Calculated properties

transition-state theory with Eckart tunneling on PBE0-D3(BJ)//ωB97X-D3(BJ) gives the gas-phase oxidative addition MoHCp(CO)2 + Si2H6 → MoH(SiH3)2Cp(CO)2 (remark: the same calculation in ωB97M-V missed its lab check on rates; overstated, as the saddle lies below the reactants; may be far slower at low pressure) a log₁₀[k_∞(100 °C)/(cm³ molec⁻¹ s⁻¹)] of -9.7, a log₁₀[k_∞(200 °C)/(cm³ molec⁻¹ s⁻¹)] of -10.6, a log₁₀[k_∞(300 °C)/(cm³ molec⁻¹ s⁻¹)] of -11.3 and a log₁₀[k_∞(400 °C)/(cm³ molec⁻¹ s⁻¹)] of -11.8.